Computed values

decomposition of surface-bound HCOOH to surface-bound HCOO and H on Rh(111) with 3.0 coadsorbed CH2CHCH2 per nm², 1.01 nm² surface supercell
functional: harmonic transition-state theory on r2SCAN+rVV10//rev-vdW-DF2
remark: the same calculation in rev-vdW-DF2 missed its lab check on clean surfaces' barriers; any barrier to entering the layer is left out; the slab's lower magnetic state isn't used
log10 of the reactive uptake coefficient at 300 °C, excluding site blocking by the layer: 0.0

the reaction Al(CH3)2Cl* → Al(CH3)2* + Cl* on Al/Ni-terminated NiAl(110) precovered with 7.5 CH3 per nm², 0.94 nm² cell
functional: harmonic transition-state theory on RPBE//rev-vdW-DF2
remark: the layer has a lower arrangement that the search missed; the barrier may be far too high, as the path may not begin at the reactant's lowest pose; the layer rearranges into a higher form than its reference, and a lower one may exist; any barrier to entering the layer is left out
log10 of the reactive uptake coefficient at 300 °C, excluding site blocking by the layer: -24.3

N2H4(ad) → 2 NH2(ad) on Mo(110) (N(CH3)2 precoverage: 2.7 nm⁻²), 1.12 nm² surface supercell
functional: harmonic transition-state theory on rev-vdW-DF2
remark: this method missed its lab check on clean surfaces' barriers; any barrier to entering the layer is left out
log10 of the reactive uptake coefficient at 300 °C, excluding site blocking by the layer: 0.0

the reaction Ir(Me-amd)(CO)2* → Ir(CO)2* + Me-amd* on Ir(111) precovered with 5.6 NH per nm², 1.61 nm² cell, Me-amd: N,N'-dimethylacetamidinate
functional: harmonic transition-state theory on RPBE//rev-vdW-DF2
remark: the layer has a lower arrangement that the search missed; the layer rearranges into a higher form than its reference, and a lower one may exist; the search may have missed a lower arrangement of the layer; may be too fast, as any rise to the separated fragments isn't counted
log10 of the reactive uptake coefficient at 300 °C, excluding site blocking by the layer: -16.0